Computed values

amorphous HfO₂ surface with OH at an areal density of 6.7 nm⁻², surface Hf atom (bonded to 6 O and H; 3.0 Å below the adsorbate-free surface's top heavy atom) beside intact adsorbed SiH3Cl, adsorbed at an areal density of 0.84/nm² by r2SCAN on r2SCAN+rVV10 geometries (remark: one small patch, and a learned potential made the glass; at best metastable, as a reacted form is lower) -> Hf Bader charge (ground state) 2.60 e, Bader charge of Hf with the core hole (hole charge included) 2.74 e